GeSe, sheet, +0.5% biaxial strain in its plane / PBEsol / electron affinity: 3.46 eV
MoWS4, two-dimensional crystal / PBEsol / electron affinity: 4.05 eV
Sn3Se5S, sheet, +2% biaxial strain in its plane / HSE06 (remark: doubtful: the step to a band edge, which was taken from another method's bands, may not hold here) / electron affinity: 5.23 eV
lead(II) oxide (PbO), two-dimensional crystal / HSE06 / electron affinity: 1.78 eV
SnTiHf2S8, two-dimensional crystal / PBE / electron affinity: 5.78 eV
PtSSe, two-dimensional crystal / MS2 (remark: doubtful) / electron affinity: 4.76 eV
PtS2, sheet, on the lattice of PtSe2 / PBEsol / electron affinity: 4.83 eV
GaAlTe2, sheet, -1.6% biaxial strain in its plane / PBEsol+SOC (remark: doubtful) / electron affinity: 3.71 eV
CuCl, sheet / LDA / electron affinity: 3.83 eV
bismuth telluride (Bi2Te3), two-dimensional crystal / HSE06 / electron affinity: 4.29 eV
CdMgCl4, two-dimensional crystal, biaxially strained in plane by +1.5% / revPBE+D3(BJ) / electron affinity: 3.41 eV
W2Se3S, sheet / PBEsol (remark: doubtful) / electron affinity: 3.74 eV